HSE06 predicts that interstitial calcium in diamond cubic Si (charge 0, spin 1, about C3v symmetry, nucleus: Si with 4 Si at 2.33 to 2.49 Å and 1 Ca at 2.82 Å, 2.82 Å from the atom with the most spin, mean of 3 alike) (remark: probably depends on the cell's size; rough, as it's sensitive to the k-mesh; the isotropic part lacks core polarization) has a ²⁹Si principal hyperfine coupling constant (smallest in magnitude) of 1.60 MHz, a ²⁹Si principal hyperfine coupling constant (intermediate in magnitude) of 3.25 MHz and a largest-magnitude principal value of the ²⁹Si hyperfine tensor of -4.02 MHz.